First-principles data

[HISS] rutile stannic oxide (space group P4_2/mnm), Ca dopant on a Sn site (Ca_Sn), net spin 1 μB at charge -1 and 0 μB at charge -2 (remark: such values missed their lab check): Franck–Condon shift dFC in charge state -1, from the geometry of charge state -2 = 1.34 eV, electron–phonon coupling strength (Huang–Rhys factor) in charge state -1, from the geometry of charge state -2 = 41, energy of the effective phonon mode at charge -1, 1D configuration coordinate for the -1/-2 transition = 28 meV, Franck–Condon shift dFC in charge state -2, from the geometry of charge state -1 = 1.43 eV, electron–phonon coupling strength (Huang–Rhys factor) in charge state -2, from the geometry of charge state -1 = 39, energy of the effective phonon mode at charge -2, 1D configuration coordinate for the -1/-2 transition = 32 meV
[PBEsol ΔSCF on r2SCAN+rVV10 geometries] clean (100) facet of the cubic polymorph of TaN (distorted structure), W atom (bonded to 4 N, and to N of the surface) of intact adsorbed W(NtBu)2(NMe2)2, coverage 0.65 per nm² (remark: its lab check passed, but had no case like this; the thin slab distorts; the surface is metastable, as it has a lower form; the slab is probably too thin, so it may be 0.4 eV off; its calibration, in a metal, may not carry over; at best metastable, as a reacted form is lower; a bond of the surface opens; less sure for a transition metal in a compound): W 4f7/2 binding energy (referenced to the Fermi level, calibrated to one measured line) = 32.64 eV
[PBEsol on r2SCAN+rVV10 geometries] Mo(110)/w-Al0.67Sc0.33N(0001)/Mo(110) capacitor in short circuit, 8 cation planes thick, ordered alloy with zigzag chains of the rarer cation, bcc Mo strained to fit the film, abrupt single-domain model, with Al in place of all the outermost cations at its top interface (remark: not checked against measurements): Δ[(φn,top + φn,bottom)/2] between polarization states (up − down) = -0.07 eV, energy of the up-polarized state relative to the down-polarized state = 0.03 J/m²
[r2SCAN on HSE06 geometries] HfZrO4 (space group Pc), La on Hf's site next to Mg on Hf's site, polar orthorhombic phase, Hf and Zr in alternate (001) planes, charge 0, spin 1/2, about C1 symmetry, nucleus: Zr with 7 O at 2.05 to 2.27 Å, 2.09 Å from the atom with the most spin (remark: a lower, rearranged state exists; the isotropic part is numerically unsure by about 3 MHz; the isotropic part lacks core polarization; in a test radical the isotropic part was over 25% off the all-electron value): isotropic ⁹¹Zr HFCC = 12.8 MHz
[HSE06] IGZO (space group P2/m), O–W defect pair (O_i–W_In), with its cations ordered, on the In site with 6 O neighbours at a mean 2.19 Å, net spin 1 μB at charge +2 and 0 μB at charge +1, in a metastable form at charge +2 (remark: one charge is never the lowest (negative U)): configuration-coordinate difference ΔQ between the q = +2 and q = +1 equilibrium geometries = 5.53 amu^½ Å, peak atomic displacement for the +2/+1 charge-state pair = 0.33 angstrom
[r2SCAN ΔSCF] In2O3 in the amorphous phase, O atom (of a hydroxyl; neighbours In at 2.15 Å (which has 6 O), In at 2.20 Å (6 O), In at 2.29 Å (6 O); H at 0.978 Å; 0.98 Å from the defect) at interstitial H (charge -1; as a hydroxyl; nearest metals In at 2.6 Å, In at 2.7 Å, In at 2.7 Å, In at 2.7 Å and In at 2.9 Å) (remark: a learned potential made the glass; it may ionize in a larger cell; metals trap two of the electrons, and in HSE06 such forms are almost never as stable as charge +1; without the cell's charged background, about 0.2 eV higher per unit of positive charge): O 1s BE shift vs. mean O BE of the defect-free film = 1.87 eV
[G0W0@ωB97X-D3(BJ)//ωB97X-D3(BJ)] gaseous ZrCl3(OCH2CF3), name: trichloro(2,2,2-trifluoroethoxo)zirconium (remark: not checked against measurements): negative of the energy of occupied level 19 relative to vacuum, counted from the highest, degenerate levels grouped = 25.3 eV, negative of the energy of occupied level 20 relative to vacuum, counted from the highest, degenerate levels grouped = 31.8 eV, negative of the energy of occupied level 21 relative to vacuum, counted from the highest, degenerate levels grouped = 38.6 eV, negative of the energy of occupied level 22 relative to vacuum, counted from the highest, degenerate levels grouped = 38.8 eV, negative of the energy of occupied level 23 relative to vacuum, counted from the highest, degenerate levels grouped = 39.4 eV
[r2SCAN] amorphous In-Zn oxide (In:Zn = 1:5), O atom (bonded to 4 Zn; 3.41 Å from the defect) at an O vacancy (charge +2; the missing O was bonded to 4 Zn; nearest metals Zn at 1.7 Å, Zn at 2.4 Å, Zn at 2.7 Å, Zn at 2.9 Å and In at 3.1 Å) (remark: not checked against measurements; a learned potential made the glass; includes a lasting rearrangement of the glass; without the cell's charged background, about 0.2 eV higher per unit of positive charge; with the core hole its sign may differ): initial-state O 1s core-level binding energy shift relative to the O average in the defect-free film = -0.25 eV, initial-state contribution to the O 1s binding energy shift, referenced to the same atom with no defect present = -0.26 eV
[G0W0@ωB97X-D3(BJ)//ωB97X-D3(BJ)] gaseous BMe2(NEtMe), name: (ethylmethylamino)dimethylborane: negative of the energy of occupied level 7 relative to vacuum, counted from the highest, degenerate levels grouped = 14.1 eV, negative of the energy of occupied level 8 relative to vacuum, counted from the highest, degenerate levels grouped = 14.4 eV, negative of the energy of occupied level 9 relative to vacuum, counted from the highest, degenerate levels grouped = 15.1 eV, negative of the energy of occupied level 10 relative to vacuum, counted from the highest, degenerate levels grouped = 15.9 eV, negative of the energy of occupied level 11 relative to vacuum, counted from the highest, degenerate levels grouped = 17.0 eV
[transition-state theory on r2SCAN+rVV10] WO3 glass, reaction W-O + HCl → W-Cl + H-O of one molecule with one W-O bond, at one 1.69 Å bond picked as typical, with the attacked W bonded to 5 O, and the leaving O to 1 W (remark: not checked against measurements; a learned potential made the glass; its cells are open ones, with large voids; the attacked bond doesn't fully break; no tunnelling or back reaction): lg A at 25 °C (prefactor A in s⁻¹, incl. ZPVE contribution) = 13.3, lg A at 400 °C (prefactor A in s⁻¹, incl. ZPVE contribution) = 12.7, lg A at 900 °C (prefactor A in s⁻¹, incl. ZPVE contribution) = 12.5
[r2SCAN + one-dimensional multiphonon theory with HSE06 coupling] 4H-silicon carbide (space group P6_3mc), Mg–B defect pair (Mg_Si–B_Si), on the quasi-cubic site of Si and the quasi-cubic site of Si, net spin 3 μB at charge 0 and 2 μB at charge -1, in a metastable form at charge -1 (remark: the spin is unsure; from an extrapolated curve; near or past the s-wave limit, so it only shows fast capture; such values missed their lab check badly, and real capture can be far faster): σp(T = 300 K) for direct multiphonon capture of a hole at a defect of charge -1 = 4.6e-14 cm²
[r2SCAN] In-doped MgZnO2 (Pmc2₁), 12.5% In_Mg, 2.6×10²¹ cm⁻³, ordered alloy, periodic array of neutral dopants, at the undoped r2SCAN lattice, no spin-orbit coupling (remark: not checked against measurements; the Fermi level is uncertain): EF relative to the CB edge = 1.401 eV